First-principles data

[mBEEF] tetragonal PtCu8 intermetallic (I4/mmm): DOS within ~0.2 eV of EF = 0.287 states/eV per atom
[HSE06] orthorhombic copper oxide Cu2O3 (Fdd2), (010)-oriented surface, 5.9 Å slab: ionization energy = 7.8 eV
[PBEsol+DMFT] tetragonal lanthanum palladium nickel arsenide La2PdNi3As4 (P-4m2): largest local d moment surviving at long times in the paramagnet = 0.135 μ_B, max. d-shell μ_inst = 1.004 μ_B, quasiparticle mass enhancement = 1.266
[LDA] CrAl (P4/nmm), (110) surface, 12.6 Å film: DOS within ~0.2 eV of EF = 0.696 states/eV per atom